DFT results

Q: What does ωB97M-V/SMD//B3LYP-D4 give for the first transition state for Ga-N bond cleavage by F⁻ in the GaN cluster model Ga(OH)F(H2O)-NHGa(OH)2(H2O) in water (3 further explicit waters, etchant at 1 mol/L, a path on which the metal first binds the new group; at this point: Ga-F forms)?
A: The Wiberg index of the scissile Ga–N bond to the leaving group is 0.52, the IAO partial charge of the central Ga is 1.35 e, the IAO partial charge of the leaving nitrogen atom is -0.94 e and the Wiberg bond index of the forming Ga–F bond is 0.13.